DFT results

Hf2 S10 Sn1 Zr2 (C2/m) by rVV10 => enthalpy of formation -1.44 eV/atom
Ti8Ta (I4/mmm) by vdW-DF-C09 => electronic DOS in a window of about ±0.2 eV centered on the Fermi energy 1.646 states/eV per atom
ordered Hf₀.₇₅Ti₀.₂₅Te₂ (R3̄m) by rVV10 => lowest optical phonon frequency at Γ (imaginary shown as negative) 19.81 cm-1
AuCu (I41/amd), (100) surface, 11.3 Å film by HSE06 hybrid DFT => computed band-gap energy 0.00 eV
L12 TaCo₃, Na_Ta, 1 in every 8 substituted by rev-vdW-DF2 (remark: doubtful: it includes the strain energy of another functional's geometry) => substitution energy 4.77 eV
Pd8 Pt1 Sr3 (C2/m), neutral Srᵢ, vs. pure elements, 36 atoms/cell by r2SCAN meta-GGA (remark: doubtful) => formation energy E_f 1.89 eV
As2 B1 Ga1 (P3m1), neutral V_As (next to 1 B and 3 Ga), supercell size: 36 atoms by PBEsol+SOC (remark: doubtful) => total spin moment per cell 0.247 Bohr magnetons, highest spin magnetic moment among all atomic sites 0.099 Bohr magnetons, magnitude of the largest atomic orbital magnetic moment 0.000 Bohr magnetons
Zr3Ag (Pm-3n), Cd substituting for Ag, 1 in 8 by DFT (PBEsol) => substitution energy -0.25 eV
Fe2 Si4 Zr3 (C2/m) by OFR2 (remark: doubtful: it includes the strain energy of another functional's geometry) => enthalpy of formation -0.75 eV/atom
Cu1 O6 Po1 Ra2 (Fm3̄m) by DFT (PBEsol) => electronic DOS in a window of about ±0.4 eV centered on the Fermi energy 0.330 states/eV per atom
Ag3 Cu2 Li1 P2 S8 (C2) by PBEsol+D3(BJ) => computed band-gap energy 1.28 eV
Fe2 Ir1 Rh6 (001) surface (C2/m), 6.4 Å thin film by r²SCAN+rVV10 (remark: doubtful) => magnetization M 1.12 μB/atom
SrMgPt2Si2 (P-3m1), neutral Sr vacancy, 54-atom cell by HSE06 hybrid DFT => electronic DOS in a window of about ±0.4 eV centered on the Fermi energy 0.327 states/eV per atom
Ba1 Cu2 Ga5 (Immm), Co_Cu, 1 in every 8 substituted by PET-OMat-S (machine-learned potential) => substitution energy -0.23 eV
Pb3S2Se (P21/m), (010) surface, 6.3 Å film by PET-MAD-S 1.6 (machine-learned potential) => surface formation energy 0.53 J m-2
hexagonal Sb₂Te, Sc_Sb (site 1 of 3), 1 in every 24 substituted by rVV10 (remark: doubtful) => electronic DOS in a window of about ±0.4 eV centered on the Fermi energy 0.282 states/eV per atom